DFT results

a single Cu adatom on Mo(110) with Al in a quarter of its top layer | transition-state theory on PBEsol with r2SCAN+rVV10's prefactor (remark: not checked against measurements; the added element's arrangement is assumed) | adatom hop rate per path along the easy diffusion direction at 25 °C: 51000 s⁻¹ | adatom hop rate per path along the easy diffusion direction at 100 °C: 1.5e+06 s⁻¹ | adatom hop rate per path along the easy diffusion direction at 250 °C: 7.4e+07 s⁻¹ | adatom hop rate per path along the easy diffusion direction at 400 °C: 6.4e+08 s⁻¹
a single Rh adatom on Rh(111) | transition-state theory on RPBE with PBEsol's prefactor (remark: the same calculation in r2SCAN+rVV10 missed its lab check on barriers; functionals disagree on its spin; only a scale, as the barrier is under 3 kT) | adatom hop rate per path along the easy diffusion direction at 250 °C: 1.3e+11 s⁻¹ | adatom hop rate per path along the easy diffusion direction at 400 °C: 2.4e+11 s⁻¹
single Ru adatom on 1 ML pseudomorphic Ru/Ta(110) | transition-state theory on PBEsol (remark: not checked against measurements; the adatom is partly embedded, or the surface buckles under it; the clean slab's structure differs between functionals; the added element's arrangement is assumed; the prefactor is assumed, and may be tenfold off) | adatom hop rate per path along the easy diffusion direction at 25 °C: 38000 s⁻¹ | adatom hop rate per path along the easy diffusion direction at 100 °C: 2.1e+06 s⁻¹ | adatom hop rate per path along the easy diffusion direction at 250 °C: 2.3e+08 s⁻¹ | adatom hop rate per path along the easy diffusion direction at 400 °C: 3.2e+09 s⁻¹
single Ir adatom on Ir(111) with a 3:1 Ir:In mixed surface layer | transition-state theory on r2SCAN+rVV10 (remark: not checked against measurements; the added element's arrangement is assumed) | adatom hop rate per path along the easy diffusion direction at 25 °C: 1.8e-05 s⁻¹ | adatom hop rate per path along the easy diffusion direction at 100 °C: 0.044 s⁻¹ | adatom hop rate per path along the easy diffusion direction at 250 °C: 320 s⁻¹ | adatom hop rate per path along the easy diffusion direction at 400 °C: 43000 s⁻¹